| Crystal | Symmetry | System | Method | Partial charge on rhenium from Bader analysis [e] | Re site moment, m(Re) [μB] | V_rel [Å³] | Shortest Re-N interatomic distance [angstrom] |
|---|---|---|---|---|---|---|---|
| TiN | Fm-3m | Re on Ti's site | r²SCAN | 1.33 | 0 | 0.6 | 2.15 |